With DFT-PBE, we obtain for ordered Sc0.5In0.5N [No. 8] (remark: doubtful: it includes the strain energy of another functional's geometry) a formation energy of -0.73 eV per atom.
With DFT-PBE, we obtain for CMo2N3Ti2 [No. 156] a formation energy of -0.74 eV per atom.
With PET-MAD-S 1.6 (machine-learned potential), we obtain for HfSe5Te3W3 [No. 6] (remark: doubtful: it includes the strain energy of another functional's geometry) a formation energy of -0.55 eV per atom.
Calculations on NaK3S2 [Fd-3m] with DFT (LDA) yield a formation energy of -0.98 eV per atom.
Calculations on La5Sn3 [No. 193] with DFT-r2SCAN yield a formation energy of -0.82 eV per atom.
Calculations on ordered MoSi0.5Ge1.5 [No. 38] with DFT-r2SCAN (remark: doubtful: it includes the strain energy of another functional's geometry) yield a formation energy of -0.17 eV per atom.
With DFT-PBE, we obtain for iron palladium [No. 166] a formation energy of 0.02 eV per atom.
Calculations on ordered In0.5Al0.5N [No. 122] with PET-OMAD-S+D3(BJ) (machine-learned potential) yield a formation energy of -0.79 eV per atom.
With revPBE, we obtain for KScZr2O6 [Pmm2] (remark: doubtful: it includes the strain energy of another functional's geometry) a formation energy of -2.89 eV per atom.
With DFT-PBE, we obtain for Al2O6SrZr [No. 121] a formation energy of -3.01 eV per atom.
With DFT-r2SCAN, we obtain for ordered Sc0.6In0.4N [No. 12] (remark: doubtful: it includes the strain energy of another functional's geometry) a formation energy of -1.28 eV per atom.
With MACE-MPA-0 (machine-learned potential), we obtain for CrN3NbZr [No. 156] a formation energy of -1.02 eV per atom.
Calculations on In2MnTe4Ti [No. 121] with PET-OMat-S (machine-learned potential) yield a formation energy of -0.32 eV per atom.
With DFT-PBEsol, we obtain for Ba2LaNbO6 [No. 123] a formation energy of -2.98 eV per atom.
Calculations on F2HNaZn [No. 47] with DFT (LDA) yield a formation energy of -1.91 eV per atom.
Calculations on Co2Cr3NiO8 [R-3m] with PBE+U yield a formation energy of -1.89 eV per atom.